DFT results

Q: What does vdW-DF2 give for YScB₄ (Pmmm) (1 + 1 superlattice)?
A: The atomic volume is 11.5 A^3/atom.

Q: What does DD-PBE0 give for Ag2ZnI4 (P-42m)?
A: The calculated band-gap energy is 3.56 eV.